Crystal  Case  Method  Remark  Log10 of the rate constant of the reaction from the adsorbed state in s⁻¹ (250 °C)
amorphous HfO2 film surface with an areal OH density of 6.7/nm²  reaction Ge2H6 → GeH3* + GeH3*, 1.19 nm² supercell, gas pressure 10 Pa  transition-state theory on HSE06-D3(BJ)//r2SCAN+rVV10  r2SCAN+rVV10 missed its lab check on sticking probabilities; a lower path may exist; one patch of a glass that a learned potential made; with estimated vibrations  1.0